{"compound": "α-cristobalite SiO2(101) with 4.9 Si-CH3 per nm²", "system": "surface C atom (bonded to 3 H, and to O of the adsorbate; 1.4 Å above the adsorbate-free surface's top heavy atom) beside reacted O3 (turned into CH3O3 (with CH3 from the slab, on Si)), coverage 0.61 per nm²", "method": "r2SCAN on r2SCAN+rVV10 geometries", "remark": "other products may be lower", "initial-state Bader charge of C (no core hole) [e]": 0.44, "Bader atomic charge q(C) in the core-hole final state, hole charge counted [e]": -0.60}